Computed values

- Ti2Ta2C3 (R-3m): DFT-r2SCAN V/N 12 Å3/atom